gas-phase reaction Nb(NMe2)5 + HF → NbF(NMe2)4 + HNMe2 / transition-state theory on ωB97M-V//PBE0-D3(BJ) (remark: not checked against measurements; the reactants first form a complex; the barrier from the reactants' complex may be much higher) / decadic logarithm of the rate per molecule (s⁻¹) at T = 300 °C with 100 Pa of the co-reactant: 6.7 / decadic logarithm of the rate per molecule (s⁻¹) at T = 400 °C with 100 Pa of the co-reactant: 6.1
aqueous cleavage of the Si-N bond of Si(SiH3)(NH2)2-NHSiH3 (a cluster model of silicon-rich nitride) by HF with H3O⁺, 3 extra explicit H2O, [preassociated etchant] = 1 M, associative mechanism / LC-ωPBE-D3(BJ)/SMD//B3LYP-D4 (remark: this method missed its lab check) / ΔG(separated reactants → adduct Int4) at 25 °C: -120.8 kJ/mol / Gibbs free energy of the fifth transition state (Si–N bond cleavage) relative to the separated reactants at 25 °C: -101.5 kJ/mol / Gibbs free energy of the product complex relative to the separated reactants at 25 °C: -129.6 kJ/mol
surface reaction CH₃NC(CH₃)NCH_ads → CH₃NC(CH₃)NC_ads + H_ads on NiAl(110), Al/Ni termination / RPBE//rev-vdW-DF2 (remark: not checked against measurements) / reaction energy for separately adsorbed reactants and products: 0.03 eV
Al₇InN₈ (Cm, #8), Si-on-N substitution, ordered alloy, Wyckoff position 2a, coordinated by 4 Al at an average distance of 1.94 Å, chemical potentials referenced to the elemental phases / r2SCAN with HSE06 band edges (remark: not checked against measurements) / formation energy ΔEf with the Fermi level at the center of the bandgap: 7.46 eV / most stable charge state with the Fermi level at midgap: 0.00 e
amorphous phase of In-Ga-Zn-O with 4:1:1 cation stoichiometry, O atom (bonded to 2 In and 1 Ga; 2.44 Å from the defect) at an O vacancy holding two H (charge 0; as two H on metals; the missing O was bonded to 2 In, 1 Ga and 1 Zn; nearest metals Ga at 2.0 Å, In at 2.4 Å, Zn at 2.4 Å, In at 2.5 Å and In at 3.2 Å) / LAK on r2SCAN geometries (remark: such values missed their lab check; a learned potential made the glass) / C_Q (e²qQ/h) of ¹⁷O: 5.39 MHz
Fe single atom + V_S(top) in free-standing 1T-PtS₂ monolayer, at its adsorption site for approach from above, sheet supercell of 47 atoms / HSE06+rVV10 on r2SCAN+rVV10 geometries / E_HOMO − E_vac (atom side): -6.62 eV / E_LUMO vs. vacuum level on the side with the atom: -4.70 eV
Cu (copper) (Fm-3m, #225), Si-P complex formed by replacing two Cu atoms with one Si and one P, 108-site cell, d_pair = 2.89 Å, site-to-site distance 2.53 Å, 4 host neighbors in common / r2SCAN (remark: this method missed its lab check on indium's pairs in Cu and Ag) / binding energy Eb (positive values indicate an attractive interaction): -0.236 eV
GaN (gallium mononitride), interstitial Co atom, charge +2, spin 3/2, about C3v symmetry, nucleus: Ga with 4 N at 1.90 to 2.02 Å and 1 Co at 2.58 Å, 2.58 Å from the atom with the most spin, mean of 3 alike / DD-PBE0 on HSE06 geometries (remark: the isotropic part lacks core polarization) / ⁶⁹Ga isotropic hyperfine coupling: -5.22 MHz / Ga-69 dipolar hyperfine constant A_dip (A∥ = A_iso + 2A_dip): 0.65 MHz